Simulation summary

| crystal | space group | functional | remark | harmonic mean of the directional hole effective masses [m0] |
|---|---|---|---|---|
| monoclinic zirconium hafnium oxide ZrHf3O8 | Cm, no. 8 | GGA-PBEsol | doubtful | 1.093 |